With HSEsol, we obtain for orthorhombic cobalt disilicide (space group #58) (remark: doubtful: it includes the strain energy of another functional's geometry) a relative total energy (I4/mcm phase taken as zero) of 132.9 meV per atom.

With OFR2, we obtain for orthorhombic dicobalt boride (space group #62) (remark: doubtful: it includes the strain energy of another functional's geometry) a relative total energy (I4/mcm phase taken as zero) of 48.13 meV per atom.